Computed values

Re2S3Se [P-1], sheet, 1 layer
functional: rev-vdW-DF2
hole mass (harmonic mean over directions): 0.875 m_e

ordered In0.25Ga0.25Al0.5N [I-42m], neutral vacant Ga site (Vac_Ga), calculated in a cell of 32 atoms
functional: HSE06 hybrid DFT
theoretical gap between filled and empty levels: 0.632 eV
net spin moment of the cell: 3 μB
largest spin moment on one atom: 0.567 μB

L12 TaRh<sub>3</sub>, Ru<sub>Ta</sub> center, 1-in-8 replacement
functional: HSE12s
density of states within about 0.4 eV of the Fermi level: 0.548 states/eV per atom

HfFe4Al8 [I4/mmm]
functional: DFT (PBEsol)
density of states within about 0.4 eV of the Fermi level: 0.536 states/eV per atom
spin polarisation near the Fermi level: -17.31 %
largest spin moment on one atom: 1.285 μB